Calculated properties

## Gd₆PdGa₃ (space group #38)
r2SCAN results
volumetric mass density: 8.12 g/cm3
formation energy with respect to competing phases: 44 meV atom⁻¹
atomization energy per atom: 4.24 eV atom⁻¹
N(EF): 0.93 per eV per atom

## Li₄PtSn (space group #191)
r2SCAN results
volumetric mass density: 6.12 g/cm3
atomization energy per atom: 3.05 eV atom⁻¹
N(EF): 0.37 per eV per atom

## KFeO₂ (space group #5)
r2SCAN+U results
volumetric mass density: 2.95 g/cm3
formation energy with respect to competing phases: 147 meV atom⁻¹

## BeCl₂ (space group #43), ISPIN = 1
PBE results
volumetric mass density: 1.73 g/cm3
atomization energy per atom: 3.66 eV atom⁻¹
expt.: BeCl2 (phase not stated): density = 1.899 g/cm³ (298 K), cohesive energy = 258.9 kcal/mol, or 3.742 eV per atom

## Zr2Nb3GaSn3 (space group P63/mcm)
PBE results
volumetric mass density: 8.22 g/cm3
formation energy with respect to competing phases: 59 meV atom⁻¹
atomization energy per atom: 5.40 eV atom⁻¹
N(EF): 0.66 per eV per atom

## AuI (space group #138)
r2SCAN+rVV10 results
volumetric mass density: 8.43 g/cm3
formation energy with respect to competing phases: 4 meV atom⁻¹
atomization energy per atom: 2.66 eV atom⁻¹
expt.: density = 8.25 g/cm³ (tetragonal), cohesive energy = 501 kJ/mol (heats of formation)

## Si4C12ClF15 (space group P3)
r2SCAN+rVV10 results
volumetric mass density: 2.21 g/cm3
formation energy with respect to competing phases: 14 meV atom⁻¹
atomization energy per atom: 5.99 eV atom⁻¹

## BaMgCdAs₂ (space group #119)
r2SCAN results
volumetric mass density: 5.37 g/cm3
formation energy with respect to competing phases: 40 meV atom⁻¹
atomization energy per atom: 3.05 eV atom⁻¹

## Fe₂Ni₃Si (space group #166)
r2SCAN results
volumetric mass density: 7.61 g/cm3
formation energy with respect to competing phases: 93 meV atom⁻¹
atomization energy per atom: 4.87 eV atom⁻¹
N(EF): 0.56 per eV per atom

## CrSi₂O₅(OH) (space group #5)
r2SCAN+U results
volumetric mass density: 3.03 g/cm3
formation energy with respect to competing phases: 9 meV atom⁻¹

## Sr₃Bi₂Fe₂O₉ (space group #39)
r2SCAN+U results
volumetric mass density: 6.22 g/cm3
formation energy with respect to competing phases: 17 meV atom⁻¹

## HgMoTe (space group #69)
r2SCAN+rVV10 results
volumetric mass density: 9.14 g/cm3
formation energy with respect to competing phases: 12 meV atom⁻¹
atomization energy per atom: 3.24 eV atom⁻¹
N(EF): 0.24 per eV per atom

## gamma-LiIO₃
PBE results
volumetric mass density: 3.95 g/cm3
formation energy with respect to competing phases: 7 meV atom⁻¹
atomization energy per atom: 3.39 eV atom⁻¹
expt.: LiIO3 (α, hexagonal, P63): density = 4.5 g/cm³ (293 K)

## Sn2WO3F4 (space group P-1), no spin
r2SCAN+rVV10 results
volumetric mass density: 5.23 g/cm3
atomization energy per atom: 5.02 eV atom⁻¹

## AsBrCl₇ (space group #2)
r2SCAN+rVV10 results
volumetric mass density: 2.58 g/cm3
formation energy with respect to competing phases: 53 meV atom⁻¹
atomization energy per atom: 1.97 eV atom⁻¹

## NaNiVO₅ (space group #2)
r2SCAN results
volumetric mass density: 3.95 g/cm3
formation energy with respect to competing phases: 110 meV atom⁻¹
atomization energy per atom: 4.87 eV atom⁻¹